First-principles data

At the optB88-vdW//rev-vdW-DF2 level, the conversion of adsorbed AlH$_{3}$ and adsorbed NiCl$_{2}$ into adsorbed AlH$_{3}$Cl and adsorbed NiCl on Al/Ni-terminated NiAl(110) (remark: the same calculation in rev-vdW-DF2 missed its lab check; the saddle has no imaginary mode on a rigid slab; close to its periodic image, so may depend on the cell's size; the saddle is only one stage's, and another may be higher; DFT didn't follow the whole path) shows a reaction barrier referenced to the separately adsorbed reactants of 0.24 eV.
At the HSE06 on r2SCAN geometries level, an O atom (bonded to 2 In and 2 Ga; 3.93 Å from the defect) at an O vacancy (charge 0; the missing O was bonded to 1 In, 2 Ga and 1 Zn; nearest metals Ga at 1.6 Å, In at 1.7 Å, Ga at 2.5 Å, Zn at 2.6 Å and In at 3.8 Å) in a-In–Ga–Zn–O with cation ratio In:Ga:Zn = 1:2:1 (remark: such values missed their lab check; a learned potential made the glass; the sign means little, as η is near 1) shows an oxygen-17 quadrupolar coupling C_Q of 2.41 MHz.
According to r2SCAN, an O atom (bonded to 3 In and 1 Zn; to 2 In and 1 Zn without the defect; 3.79 Å from the defect) at interstitial H (charge -1; as a hydroxyl; nearest metals Ga at 2.5 Å, In at 2.8 Å, Zn at 2.8 Å, Zn at 3.2 Å and Ga at 3.3 Å) in a-In–Ga–Zn–O with cation ratio In:Ga:Zn = 3:1:2 (remark: such values missed their lab check; a learned potential made the glass; it may ionize in a larger cell; metals trap two of the electrons, and in HSE06 such forms are almost never as stable as charge +1) has an oxygen-17 quadrupolar coupling C_Q of 2.67 MHz and an electric field gradient asymmetry parameter of 0.51.
At the ωB97M-V//ωB97X-D3(BJ) level, gas-phase elimination of atomic fluorine from RhF(CO)$_{3}$⁺ yielding Rh(CO)$_{3}$⁺ (remark: not checked against measurements) shows a fragmentation energy at 0 K of 2.68 eV.
According to harmonic transition-state theory on RPBE//rev-vdW-DF2, CH$_{3}$C(C)C(CH)CH$_{3}$* → CH$_{3}$C(C)C(C)CH$_{3}$* + H* on Ru/Si-terminated RuSi(110) with the CsCl structure has a lg(k$_{fwd}$/s⁻¹) at 200 °C of 9.8, a lg(k$_{fwd}$/s⁻¹) at 300 °C of 10.4, a lg(k$_{fwd}$/s⁻¹) at 400 °C of 10.9 and a log10 of the reverse reaction rate per site in s⁻¹ at unit coverages and 300 °C of 9.5.
According to LC-ωPBE-D3(BJ)/SMD//B3LYP-D4, hydrolysis of WO$_{2}$(OH)–OWO$_{2}$OH (a cluster mimicking WO$_{3}$) at the W–O bond promoted by NH$_{3}$(aq) (hydrolytic pathway, 1 M etchant, 3 added explicit waters) (remark: this method missed its lab check; the change with temperature is unreliable; the metal has fewer neighbors than in many solids, so may react far more easily than its film; the metal may hold too few waters; ωB97M-V's barriers on metals are below measured ones; forms with a further bridge, which can be much lower, were left out) has a log10(k$_{Eyring}$/s⁻¹) per bond at 80 °C with 1 mol/L etchant of 5.1.
At the PBEsol level, P21/c ZrO$_{2}$ with 3.12% of the cations replaced by Sn (fully relaxed, single Zr$_{31}$SnO$_{64}$ SQS) (remark: not checked against measurements) shows a mean optical dielectric constant of 5.30.
At the r2SCAN+rVV10 on rescaled PBEsol geometries level, the ledge along [001] on the (110)-oriented surface of ruthenium aluminide (RuAl) in Pm$\bar{3}$m (single-height step on vicinal (320) with 10.5 Å wide terraces, no reconstruction, PBEsol lowest-energy edge at midpoint chemical potentials, minimum coordination number 8 at Al, 0.5 extra Al atoms per repeat unit with respect to the bulk and terraces) (remark: such dipoles came out smaller than the few measured ones) shows an electric dipole moment of one repeat length of step (positive for work function change ΔΦ < 0) of 0.206 D.
At the r2SCAN+rVV10 level, SiMe3(OEt) adsorbed on Mo(110), with half a layer of O in threefold hollows (2×1) (non-dissociative adsorption, θ = 0.89 nm⁻²) (remark: at best metastable, as a reacted form is lower in r2SCAN+rVV10) shows a deformation energy of the surface of 0.04 eV, an adsorbate preparation energy of 0.17 eV, an interaction energy of the deformed adsorbate and surface of -1.12 eV and an E$_{c}$^nl contribution to E$_{ads}$ of -0.63 eV.
According to r2SCAN+rVV10, MeOH adsorbed on amorphous Al2O3 with 7.2 F per nm² (non-dissociative adsorption, θ = 0.90 nm⁻²) (remark: not checked against measurements; one small patch, and a learned potential made the glass; the surface is metastable, as it has a lower form) has an energy of adsorption, negative when adsorption is favorable of -1.58 eV.
At the scalar-relativistic r2SCAN level, an isolated pair of neutral O and Kr atoms (lowest electronic state found, classical scattering by the repulsive part of the potential, by centre-of-mass energy) (remark: not checked against measurements) shows a momentum-transport cross section for collisions at 100 eV of 2.59 Å², a momentum-transport cross section for collisions at 300 eV of 1.57 Å², a momentum-transport cross section for collisions at 1000 eV of 0.741 Å² and a momentum-transport cross section for collisions at 3000 eV of 0.329 Å².
At the ωB97M-V without VV10//ωB97X-D3(BJ) level, gaseous SiH3(NHMe) (name: (methylamino)silane) (remark: not checked against measurements) shows a mean static electronic polarizability ⟨α⟩ of 7.50 Å3.
At the ωB97M-V//r2SCAN+rVV10 level, the reaction Hf* + 4 F* + 3 Zn(C2H5)2(g) → Hf vacancy + HfF(C2H5)3(g) + 3 ZnF(C2H5)(g) at a top Hf atom (originally bonded to already come out onto the surface, 6.3 Å from its site, and has 6 F) on F-covered monoclinic HfO$_{2}$($\bar{1}$11), 18.3 F atoms/nm² (after surface restructuring, in a cell of 1.31 nm²) (remark: r2SCAN+rVV10 missed its lab check on which materials etch; the surface has many rebuilt forms, and lower ones may exist; the surface is metastable, as it has a lower form) shows an energy change of the overall reaction per etched atom of 6.48 eV.
At the PBEsol + defect scattering theory level, a $\mathrm{Mo_{Al}}$ center in scandium trialuminide (Al$_{3}$Sc) in Pm$\bar{3}$m (remark: not checked against measurements) shows a residual resistivity increase per at.% of defects, dilute limit of 29.2 μΩ cm per at.%.
At the CCSD(T)//ωB97X-D3(BJ) level, the gas-phase dissociative ionization e⁻ + Ta(NEt)H3 → TaH3⁺ + NEt + 2 e⁻ (remark: not checked against measurements) shows a 0 K thermochemical threshold energy of 14.50 eV.
At the HSE06 ΔSCF on r2SCAN geometries level, an O atom (neighbours Zn at 1.98 Å (which has 4 O), In at 2.10 Å (5 O), Zn at 2.12 Å (5 O), In at 2.26 Å (6 O); 3.82 Å from the defect) at interstitial H (charge -1; as H on metal; nearest metals In at 1.8 Å, In at 2.0 Å, In at 2.4 Å, In at 3.2 Å and In at 3.6 Å) in amorphous In-Ga-Zn oxide (In:Ga:Zn = 4:1:1) (remark: not checked against measurements; a learned potential made the glass; the structure isn't a minimum in HSE06; usually not the lowest form at this charge; includes a lasting rearrangement of the glass; without the cell's charged background, about 0.2 eV higher per unit of positive charge) shows a ΔBE(O 1s) relative to the O mean in the defect-free film of -0.29 eV.